Calculated properties

Task: estimate the PET-OMat-S (machine-learned potential) result for orthorhombic ordered Mg1.5Zn0.5Ag in Cmmm.
Answer: bulk modulus B 57 GPa

Q: What does PET-OMat-S+D3(BJ) (machine-learned potential) give for trigonal calcium magnesium copper arsenide Ca3Mg2Cu2As4 in P-3m1?
A: The bulk modulus B is 63 GPa.